Computed values

PBEsol+DMFT predicts that a neutral Se monovacancy (VSe) (site 1 of 3) in trigonal NbW$_2$S$_3$Se$_3$ (space group P3m1) (36-atom cell) has a max. long-lived d moment (PM state) of 0.122 μ_B and a largest unscreened (instantaneous) d-shell local moment of 1.692 μ_B.
PBEsol+DMFT gives As substituting for P in BaMnP (space group P4/nmm) (1 in 8) a max. long-lived d moment (PM state) of 1.813 μ_B and a largest unscreened (instantaneous) d-shell local moment of 2.532 μ_B.
PBEsol+DMFT gives the (110) surface of orthorhombic CrAs$_2$ (space group Cmc2$_1$) (8.8 Å film) a max. long-lived d moment (PM state) of 3.670 μ_B and a largest unscreened (instantaneous) d-shell local moment of 3.859 μ_B.
PBEsol+DMFT gives monoclinic PdCoSb$_4$ (space group P2$_1$/c) a max. long-lived d moment (PM state) of 0.093 μ_B, a largest unscreened (instantaneous) d-shell local moment of 1.348 μ_B and a mass enhancement m*/m of 1.095.
PBEsol+DMFT gives a neutral O self-interstitial (O$_\text{i}$) in monoclinic AgFeS$_2$O$_8$ (space group C2/m) (36-atom cell) (remark: not the ground state) a max. long-lived d moment (PM state) of 4.740 μ_B and a largest unscreened (instantaneous) d-shell local moment of 4.765 μ_B.
PBEsol+DMFT predicts that Lu substituting for Y (LuY) in tetragonal YFe$_2$Ga$_2$C (space group P4/mmm) (1 in 4) has a max. long-lived d moment (PM state) of 0.440 μ_B and a largest unscreened (instantaneous) d-shell local moment of 1.783 μ_B.
PBEsol+DMFT predicts that the (110) surface of Ag2PdCoF6 (space group P-1) (6.4 Å film) has a max. long-lived d moment (PM state) of 2.852 μ_B and a largest unscreened (instantaneous) d-shell local moment of 2.876 μ_B.
PBEsol+DMFT gives a neutral Ga monovacancy (VGa) in cubic HfCo$_2$Ga (space group Fm$\bar{3}$m) (32-atom cell) a max. long-lived d moment (PM state) of 0.343 μ_B and a largest unscreened (instantaneous) d-shell local moment of 1.431 μ_B.